Simulation summary

As2La (space group P21/c, #14)
functional: HISS+SOC
computed smallest direct gap: 1.401 eV

CsF6HgSc (space group P312, #149)
functional: r²SCAN
computed widest gap near the Fermi level: 4.038 eV
computed gap between filled and empty levels: 4.038 eV

FrAgSnCl6 (space group P312)
functional: r²SCAN
shear modulus (Hill average): 3.99 GPa
Young's modulus (Hill average): 10.93 GPa
elastic constant C11: 22.36 GPa
elastic constant C12: 14.56 GPa
elastic constant C13: 9.80 GPa
elastic constant C33: 17.26 GPa

Cd2SeTe (space group I-42d)
functional: r²SCAN
elastic constant C33: 57.52 GPa
elastic constant C44: 21.40 GPa
Poisson's ratio (Hill average): 0.355
longitudinal speed of sound in a polycrystal: 3.420 km/s
transverse speed of sound in a polycrystal: 1.619 km/s
elastic Debye temperature: 171.0 K

AlAs4GaSiZn (space group I-4, #82)
functional: r²SCAN
remark: doubtful: two programs disagree under PBEsol
electron effective mass: 0.35 m_e

Al12Cr, slab model of the (001) surface, about 8 Å thick, with Ga for the outermost Al
functional: r²SCAN
remark: doubtful
work function: 4.2 eV

CdPb5Se6 (space group C2/m, #12)
functional: MACE-MPA-0 (machine-learned potential)
remark: without LO-TO splitting
highest zone-center phonon: 141 cm-1

F6Rb2Tc (space group P-3m1, #164), neutral rubidium vacancy (V_Rb), 27-atom cell
functional: GGA-PBEsol
remark: doubtful: the average over energy may be far from the value at the Fermi level itself, and can even change the other way
density of states within about 0.4 eV of the Fermi level: 0.962 states/eV per atom

Ac2GeI2 (space group C2/m)
functional: rev-vdW-DF2
lattice constant a: 8.019 Å
lattice constant b: 4.637 Å
lattice constant c: 11.29 Å
density: 6.356 g/cm³
mean distance to the nearest neighbour: 3.275 Å
mean distance from Ge to its 6 nearest neighbours: 3.185 Å

Sc6Se5 (space group C2/m)
functional: HSE
computed band gap: 0.0 eV

Al5Cu (space group Pmmm, #47)
functional: MACE-MPA-0 (machine-learned potential)
shear modulus (Hill average): 21.68 GPa
Young's modulus (Hill average): 59.94 GPa
Poisson's ratio (Hill average): 0.382
longitudinal speed of sound in a polycrystal: 5.673 km/s
transverse speed of sound in a polycrystal: 2.478 km/s
elastic Debye temperature: 333.7 K

TiMoC (space group I41md)
functional: optB86b-vdW
density of states within about 0.4 eV of the Fermi level: 0.667 states/eV per atom

AgLaZn2(110) slab (space group Fm-3m, #225), 9.7 Å film
functional: HISS
work function: 3.5 eV

Al2As3In (space group Pmn21, #31), gallium-for-indium substitution (Ga_In), 1 in 4
functional: HSE
computed widest gap near the Fermi level: 1.769 eV
computed gap between filled and empty levels: 1.769 eV

K2PdSSe (space group Cm)
functional: r²SCAN
density: 3.825 g/cm³
mean distance to the nearest neighbour: 2.764 Å
lattice constant a: 13.26 Å
lattice constant b: 9.534 Å
lattice constant c: 8.174 Å
β of the conventional cell: 96.53 °

MgMnSi(100) slab (space group P4/nmm, #129), 9.5 Å film
functional: GGA-PBEsol
magnetic moment: 0.7 μB/atom

S5V3 (space group P1, #1), neutral sulfur vacancy (Vac_S) (site 1 of 10), 32-atom cell, V-rich
functional: r²SCAN
remark: doubtful
formation energy: 1.0 eV

CoNi4Pd(11-20) slab (space group P3m1, #156), 6.3 Å film
functional: AM05
magnetic moment: 0.8 μB/atom

F8HfSn2, gallium-for-tin substitution (Ga_Sn) in a sheet, 1 in 8
functional: HSE
remark: doubtful
largest spin moment on one atom: 0.229 μB

Cu2Pt(001) slab (space group I41/amd, #141), 22.3 Å film
functional: HSE12s
density of states within about 0.2 eV of the Fermi level: 0.251 states/eV per atom

O10Sr4Ti3 (space group I4/mmm, #139), gallium-for-titanium substitution (Ga_Ti) (site 2 of 2), 8.33% Ga
functional: r²SCAN
lattice constant a: 3.905 Å
lattice constant c: 28.16 Å
mean distance from the doped site to its 6 nearest neighbours: 1.986 Å
change in volume per atom: 0.040 %

Mo6Nb (space group R-3m, #166)
functional: r²SCAN
volume: 16 Å³/atom

Pb2SeSn2Te3 (space group R-3m, #166)
functional: r²SCAN
lattice constant a: 4.499 Å
lattice constant c: 44.09 Å

Mg2PdY (space group Cmcm, #63), copper-for-palladium substitution (Cu_Pd), 1 in 6
functional: r2SCAN+SOC
density of states within about 0.4 eV of the Fermi level: 0.531 states/eV per atom